reaction Ta(CH3)3Cl2* + Al(CH3)2Cl* → Ta(CH3)3Cl* + Al(CH3)2Cl2* on the Al-terminated Al3Ta(110) surface; harmonic transition-state theory on rev-vdW-DF2 (remark: this method missed its lab check on barriers; an adsorbed state has a lower form, perhaps behind a barrier; only an estimate, as no saddle converged; further bonds break past the saddle); log10 k_fwd (s⁻¹ per site, unit coverages) at 200 °C 2.4; log10 k_fwd (s⁻¹ per site, unit coverages) at 300 °C 4.3; log10 k_fwd (s⁻¹ per site, unit coverages) at 400 °C 5.6
the reaction CH3CH(CH3)C(CH3)CH3* → CH3C(CH3)C(CH3)CH3* + H* on Ru/Si-terminated CsCl-type RuSi(110); harmonic transition-state theory on RPBE//rev-vdW-DF2; log10 of the forward rate constant in s⁻¹ at 200 °C 11.8; log10 of the forward rate constant in s⁻¹ at 300 °C 12.1; log10 of the forward rate constant in s⁻¹ at 400 °C 12.4; log10(k_rev/s⁻¹) at 300 °C, per site at unit coverages 13.1
surface reaction BF(ads) → B(ads) + F(ads) on Mo(111); harmonic transition-state theory on r2SCAN+rVV10//rev-vdW-DF2 (remark: the same calculation in rev-vdW-DF2 missed its lab check on barriers); log10 of the forward rate constant in s⁻¹ at 200 °C 4.9; log10 of the forward rate constant in s⁻¹ at 300 °C 6.1; log10 of the forward rate constant in s⁻¹ at 400 °C 7.0; log10(k_rev/s⁻¹) at 300 °C, per site at unit coverages 4.5
Ta(HF)(NH)F2* → Ta(NH)F2* + HF* on the N-terminated ε-TaN(10-11) surface; harmonic transition-state theory on optB88-vdW//rev-vdW-DF2 (remark: the same calculation in rev-vdW-DF2 missed its lab check on barriers; freeing the products takes more than this barrier; a reactant or product has no intact minimum); log10 of the forward rate constant in s⁻¹ at 200 °C 10.4; log10 of the forward rate constant in s⁻¹ at 300 °C 10.7; log10 of the forward rate constant in s⁻¹ at 400 °C 11.0
reaction Ti(CH3)2(Cp)* → Ti(CH3)2* + (Cp)* on Al-terminated Al3Ti(110); harmonic transition-state theory on r2SCAN+rVV10//rev-vdW-DF2 (remark: the same calculation in rev-vdW-DF2 missed its lab check on barriers; may include the slab's own magnetism; only an estimate, as no saddle converged); log10 of the forward rate constant in s⁻¹ at 200 °C -1.2; log10 of the forward rate constant in s⁻¹ at 300 °C 1.3; log10 of the forward rate constant in s⁻¹ at 400 °C 3.0
the reaction dmap* → CH3N(CH3)CHCH(CH3)O* + H* on Ni/Si-terminated NiSi(111), dmap: 1-dimethylamino-2-propoxide; harmonic transition-state theory on rev-vdW-DF2 (remark: this method missed its lab check on barriers); log10 of the forward rate constant in s⁻¹ at 200 °C 0.3; log10 of the forward rate constant in s⁻¹ at 300 °C 2.5; log10 of the forward rate constant in s⁻¹ at 400 °C 4.1; log10(k_rev/s⁻¹) at 300 °C, per site at unit coverages -0.6
elementary step CH3OH* → CH2OH* + H* on Si-terminated MoSi2(10-11) (hexagonal phase); harmonic transition-state theory on optB88-vdW//rev-vdW-DF2 (remark: the same calculation in rev-vdW-DF2 missed its lab check on barriers); log10 of the forward rate constant in s⁻¹ at 200 °C -2.4; log10 of the forward rate constant in s⁻¹ at 300 °C 0.1; log10 of the forward rate constant in s⁻¹ at 400 °C 1.8; log10 of the reactive sticking probability at 300 °C -11.3
decomposition of adsorbed BH2OC(CF3)(CHC(CF3)(O)) to adsorbed hfac and BH2 on Rh(211), hfac: hexafluoroacetylacetonate; harmonic transition-state theory on rev-vdW-DF2 (remark: this method missed its lab check on barriers); log10 of the forward rate constant in s⁻¹ at 200 °C -0.5; log10 of the forward rate constant in s⁻¹ at 300 °C 1.9; log10 of the forward rate constant in s⁻¹ at 400 °C 3.6; log10(k_rev/s⁻¹) at 300 °C, per site at unit coverages 2.1; log10 of the reactive sticking probability at 300 °C 0.0
the reaction Ru(cyclo[C(CH2CH2)CHCHCHCHCH])* → Ru* + cyclo[C(CH2CH2)CHCHCHCHCH]* on Ru(10-15); harmonic transition-state theory on RPBE//rev-vdW-DF2 (remark: the barrier may be too low, as DFT didn't follow the whole path); log10 of the forward rate constant in s⁻¹ at 200 °C -1.4; log10 of the forward rate constant in s⁻¹ at 300 °C 1.0; log10 of the forward rate constant in s⁻¹ at 400 °C 2.7; log10(k_rev/s⁻¹) at 300 °C, per site at unit coverages 2.8
SiHCl3* → SiHCl2* + Cl* on the Si-terminated Mo3Si(110) surface; harmonic transition-state theory on r2SCAN+rVV10//rev-vdW-DF2 (remark: the same calculation in rev-vdW-DF2 missed its lab check on barriers; DFT didn't follow the whole path); log10 of the forward rate constant in s⁻¹ at 200 °C 12.0; log10 of the forward rate constant in s⁻¹ at 300 °C 12.0; log10 of the forward rate constant in s⁻¹ at 400 °C 12.0; log10(k_rev/s⁻¹) at 300 °C, per site at unit coverages 4.4; log10 of the reactive sticking probability at 300 °C -0.2
the reaction AlH2(EtCp)* → AlH2* + (EtCp)* on Al/Ir-terminated IrAl(110); harmonic transition-state theory on rev-vdW-DF2 (remark: this method missed its lab check on barriers; a bond is so stretched that an adsorbate may be little more than its pieces; a pose with a barely broken bond is lower; the path may rise further; only an estimate, as no saddle converged); log10 of the forward rate constant in s⁻¹ at 200 °C 11.7; log10 of the forward rate constant in s⁻¹ at 300 °C 11.8; log10 of the forward rate constant in s⁻¹ at 400 °C 11.8
the reaction NH3* → NH2* + H* on Si-terminated HfSi(210) (axes b < c < a); harmonic transition-state theory on rev-vdW-DF2 (remark: this method missed its lab check on barriers); log10 of the forward rate constant in s⁻¹ at 200 °C 1.7; log10 of the forward rate constant in s⁻¹ at 300 °C 3.5; log10 of the forward rate constant in s⁻¹ at 400 °C 4.8; log10(k_rev/s⁻¹) at 300 °C, per site at unit coverages 5.5; log10 of the reactive sticking probability at 300 °C -0.9